First-principles data

Rb4CdAs2 [No. 166] (using the K4CdAs2 cell parameters) was studied in HSE06, where its bulk modulus equals 22 GPa.
Within SOGGA11, RuPt4Zn [P4/mmm] is found to have a calculated band gap of 0.0 eV.
Within BLYP, ScRhH6 [No. 166] is found to have a calculated smallest direct gap of 0.574 eV.
Within LDA, MnFe5Al4 [No. 123] (remark: doubtful) is found to have a volume of 11 Å³ per atom.